Q: What does DFT-r2SCAN give for HfCoPt$_{2}$ in P4/mmm?
A: The modulus of rigidity is 115 GPa and the Young's modulus E is 294 GPa.

Task: estimate the r2SCAN+U result for SrZn$_{15}$V$_{16}$O$_{48}$ in P1.
Answer: modulus of rigidity 40 GPa and Young's modulus E 108 GPa

Q: What does DFT-r2SCAN give for YSb$_{3}$O$_{9}$ in P2$_{1}$/m?
A: The modulus of rigidity is 91 GPa and the Young's modulus E is 229 GPa.

Q: What does DFT-r2SCAN give for Hf$_{2}$AlSi$_{2}$ in Immm?
A: The modulus of rigidity is 88 GPa and the Young's modulus E is 220 GPa.